r2SCAN+rVV10 predicts that the reaction O-H* + Si(OEt)4 + MeNH2 → O-Si(OEt)3* + EtOH + MeNH2 (first ligand exchange) on α-cristobalite SiO2(101) with a single-silanol density of 4.9 nm⁻² (computational cell spanning 1.63 nm^2) has a zero-point correction to the barrier height measured from the adsorbed reactants of 0.02 eV, a ZPE contribution to the barrier height measured from the separated reactants of 0.10 eV, a zero-point correction to the co-adsorption energy of both molecules before reaction of 0.09 eV and a ZPE contribution to ΔE_rxn (separated products relative to separated reactants) of 0.00 eV.

r2SCAN+rVV10 predicts that the etch step (*Si)3Si(OH) + HCl(g) → (*Si)3SiCl + H2O(g) (HCl replacing OH) on Si(111), with one OH on each top Si atom (1.15 nm² cell) (remark: the saddle covers only a later part of the step) has a ΔZPE‡ (relative to the adsorbed state) of 0.06 eV.